Simulation summary

PBE predicts that a (100) slab of orthorhombic TiNb (Cmmm, orthorhombic) (film 9.8 angstroms in thickness) has a surface energy of 1.9 J/m². PBE+D3 gives the (100) surface of Mg2SnSiN4 (I-4) (4.7 Å film) (remark: doubtful: it includes the strain energy of another functional's geometry) a surface energy of 1.8 J/m².